First-principles data

| formula | symmetry | case | theory | magnetic moment [μB per atom] |
|---|---|---|---|---|
| AgC₂Co | Amm2 | - | PBE | 0.34 |
| InSbNi2O6 | R3 | -1% biaxial strain in the (0001) plane | PBE+U | 0.00 |
| CCrFeN | P3m1 | -1.6% equibiaxial strain in (0001) | LDA | 0.52 |
| Co₂FePd | P4mm | +3.6% biaxial (110) strain at constant perpendicular cell length | PBEsol | 1.67 |
| C₂Fe₂Ni | Pnnm | - | PBE | 0.64 |
| B2 NiAl | Pm-3m | on the lattice of NiGa | PBE | 0.00 |
| GdO | R3m | - | PBE | 0.00 |
| Co₄Na₃Si₄ | I4̄3m | - | PBE | 0.00 |